Task: estimate the r²SCAN result for sigma-9 (221)[1-10] symmetric tilt grain boundary in bcc Mo containing Hf (most stable site, solute coverage of 1 atom per 0.89 nm²).
Answer: distance between the hafnium solute and its closest molybdenum neighbor 2.79 angstrom, q_Bader of the Hf solute 1.37 e and V_Voronoi of the Hf solute 19.8 Å^3